According to r2SCAN+rVV10, a Xe atom (no bond to the surface) of reacted XeF2 (split into Xe (with no bond to the surface) and 2 × F (on Ti)) on clean (101)-oriented anatase-type TiO2 surface (at a coverage of 0.86/nm²) (remark: other products may be lower) has a vertical distance above the highest heavy atom of the adsorbate-free surface of 3.2 Å.